Computed values

Calculations on thermal atomic layer deposition of rhodium on Rh(111) with Rh(EtCp)(chd) as the precursor and H₂O as the co-reactant (doses: 10 Pa for 2 s then 100 Pa for 10 s, with 5 s purges, chd: 1,3-cyclohexadiene) with a mean-field microkinetic model on optB88-vdW//rev-vdW-DF2 (worse than guessing on published processes) (remark: this model missed its lab check; the model has no sink for the precursor's carbon, so any that stays limits growth; self-limited growth) yield a net growth per cycle of rhodium at a deposition temperature of 400 °C of 1.6 atoms/nm².